Calculated properties

Mg₃CdZn₃O₇ (space group Cm), neutral Vac_Mg center (site 1 of 3), supercell size: 28 atoms | HSE06 hybrid DFT | calculated E_gap (HOMO-LUMO) 0.886 eV | largest atomic spin magnetic moment 0.497 Bohr magnetons
Ba₄CuAgAu₂O₈ (space group I4/mmm) | r2SCAN meta-GGA | V/N 17.6 A^3/atom
WZnAl₂ (space group I-4m2), (100) facet, 9.2 Å thick film | DFT-LDA | WF 4.59 eV
HfNiAuAl (space group P-3m1), Zr_Hf center, 1-in-8 replacement | HSE06 hybrid DFT | substitutional energy -0.11 eV
Ti3Rh2Pd (space group P4/mmm), (101) surface, 11.2 Å film | rMS-RPBEl | WF 3.83 eV
TiNbGaC (space group P-3m1) | OFR2 | density of states N(E) averaged over approximately EF ± 0.4 eV 0.348 states/eV per atom
Co₃Ni₂Cu₂ (space group R3m), Ir_Co center (next to 9 Co and 3 Ni), 16.7% Ir substitution | r2SCAN meta-GGA | a 2.525 Å | c-axis length 43.06 Å | mean dopant–neighbour distance over the 12 closest atoms 2.563 Å | ΔV/V (per-atom volumes) 4.108 %
TiNi5Cu2 (space group I4/mmm), (100) surface, 3.6 Å film | r2SCAN meta-GGA | density of states N(E) averaged over approximately EF ± 0.2 eV 1.004 states/eV per atom
Mg₃La₄Y (space group P4/mmm), Lu_Y center, 1-in-4 replacement | r2SCAN+D3(BJ)-ATM | density of states N(E) averaged over approximately EF ± 0.4 eV 1.124 states/eV per atom
Hf2CuIn (space group I4/mmm), (100) surface, 11.0 Å film | r2SCAN+rVV10 (remark: doubtful: it includes the strain energy of another functional's geometry) | E_surf 1.99 J/m2
NbVAl₂ (space group P4/mmm) | HSEsol | density of states N(E) averaged over approximately EF ± 0.4 eV 0.480 states/eV per atom
ordered Cs₀.₅K₀.₅TlSe₂ (space group I422) | HSE06 hybrid DFT | bulk elastic modulus 18 GPa
NaYSSe (space group R3m), (11-20) facet, 8.0 Å thick film | DFT (PBEsol) | E_vac − E_CBM 2.79 eV
Ru4Al3B2 (space group P4/mmm) | HSE06 hybrid DFT | density of states N(E) averaged over approximately EF ± 0.4 eV 0.152 states/eV per atom
CaF2 (space group Fm-3m), (311) surface, 11.5 Å film | TASK | ionization energy 7.60 eV; vs lab value: CaF2 (Fm-3m): ionisation energy 11.96 eV (printed as work function, counted from valence band top)
Ta₂Si (ditantalum silicide) (space group I4/mcm), Pt_Ta center, 1-in-16 replacement | SevenNet-0 (machine-learned potential) | substitutional energy 0.29 eV